compound & space group & system & lab value & method & computed energy gap [eV] \\
\hline
ZrIr2Au & P4/mmm & - & - & HSE06 hybrid DFT & 0.00 \\
H2NiO2 & C2/m & - & H2NiO2 (P-3m1): optical gap 3.7 eV (approximate, p-type, discharged electrode material, optical absorption) & rev-vdW-DF2 & 0.86 \\
LaPt2As & I-42d & - & - & OFR2 & 0.00 \\
WCo2Pt & I4/mmm & pressurized to 5 GPa & - & DFT (PBEsol) & 0.00 \\
Ta4Au & I4/m & - & - & HSE06 hybrid DFT & 0.00 \\
LaNd2SnO & P4/mmm & (001) biaxial strain, ε = -2% & - & HSE06 hybrid DFT & 0.00 \\
Au3NbS3Se & R3m & - & - & M06-SX & 1.53 \\
Hg4Cd2SeTe5 & Cm & - & - & HSE06 hybrid DFT & 0.32 \\